DFT results

When orthorhombic YAu (Cmcm) (on the lattice of YPd) is calculated with r2SCAN, the electronic density of states near the Fermi level (within about 0.2 eV) is 0.636 states/eV per atom and the average Fermi velocity is 4.193 10⁵ m/s.
When hexagonal TaOsP (P-62m) is calculated with r2SCAN, the crystal density is 15.56 g/cm³, the average nearest-neighbour interatomic distance is 2.415 Å, the a is 6.162 Å, the length of lattice vector c is 3.915 Å and the mean Ta-site bond distance (CN = 15) is 2.915 Å.
When monoclinic YVOSe2 (C2/m) (at 5 GPa) is calculated with MACE-MPA-0 (machine-learned potential) (remark: without LO-TO splitting), the highest phonon wavenumber at q = 0 (without LO–TO splitting) is 435 cm⁻¹.
When tetragonal ZrInZn2 (P4/mmm) is calculated with HSE06, the bulk modulus B0 is 97 GPa.
When trigonal ordered PtS0.75Se1.25 (P3m1) is calculated with rVV10, the bulk modulus B0 is 53 GPa.
We ran r2SCAN on orthorhombic ordered AlAs0.6Sb0.4 (Imm2) (+2% biaxial strain in the (001) plane) and found that its lowest optical-branch frequency at the BZ center (negative for an imaginary mode) is 65.92 cm⁻¹, its κl,avg (300 K) is 34.95 W/m-K and its average lattice thermal conductivity of the isotopically pure crystal at 300 K is 35.68 W/m-K.
We ran optB88-vdW on monoclinic ordered Na0.5Li0.5AgSrS2 (Cm) and found that its formation energy per atom is -1.43 eV/atom.
We ran MACE-MPA-0 (machine-learned potential) on tetragonal TiPtAu (P4/nmm) and found that its formation energy per atom is -0.71 eV/atom.